First-principles data

V7Cu (#139) was studied in r²SCAN, where its cell volume per atom equals 13.1 A^3/atom.
Within SevenNet-l3i5 (machine-learned potential), Sc3Zn2Si4 (#12) is found to have an enthalpy of formation of -0.51 eV atom⁻¹.
PdIn2F5 (#123) (biaxial ε_∥ = +2%, (001) plane) was studied in r²SCAN, where its density of states within about 0.2 eV of the Fermi energy equals 0.064 states/eV per atom, its strain energy equals 0.782 meV atom⁻¹ and its mean biaxial stress (tension positive) equals 0.787 GPa.
Within HSEsol, TaTi2S2Se4 (#8) is found to have a density of states within about 0.2 eV of the Fermi energy of 0.342 states/eV per atom.
Within HSE, LiTiRhGe (#216) is found to have an enthalpy of formation of -0.88 eV atom⁻¹.
Within DFT-LDA, W2MoS5Te (P3m1) is found to have an average electron effective mass of 0.41 m_0.
C6Al2Cl10N2S4 (P-1) was studied in r2SCAN+D4 (remark: doubtful), where its hole eff. mass (directional harmonic avg.) equals 2.994 m_0.
Within PET-OMAD-S (machine-learned potential), Sn2Ge5Te7 (R-3m) is found to have an enthalpy of formation of -0.15 eV atom⁻¹.
Within r²SCAN, CrVO4 (#12) is found to have a mean distance d_avg of the 6 nearest atoms from the Cr site of 1.942 Å.
Ba2SrInO (#123) was studied in r²SCAN, where its density of states within about 0.2 eV of the Fermi energy equals 0.685 states/eV per atom, its modulus of rigidity (Hill average) equals 21.16 GPa, its Hill Young's modulus E_H equals 53.15 GPa, its second-order elastic constant C11 equals 58.62 GPa, its second-order elastic constant C12 equals 15.35 GPa and its second-order elastic constant C13 equals 30.01 GPa.
AlGaS2Te (#25) was studied in r²SCAN, where its calculated bandgap equals 2.61 eV.
CdSb2S4 (#166) was studied in r2SCAN+D3(BJ), where its hole eff. mass (directional harmonic avg.) equals 1.169 m_0.